DFT results

1. Ta₃Ru₄Al (P4/mmm): DFT (r2SCAN) volume 15.2 Å³ per atom